Computed values

GaN (gallium mononitride), Sb(Ga), charge +1, spin 1/2, about C3v symmetry, nucleus: Ga with 4 N at 1.94 to 1.98 Å, 7.34 Å from the atom with the most spin
functional: DD-PBE0 on HSE06 geometries
remark: the isotropic part lacks core polarization
A_iso(⁶⁹Ga): 8.24 MHz
⁶⁹Ga anisotropic hyperfine parameter b (A∥ = a + 2b): 0.27 MHz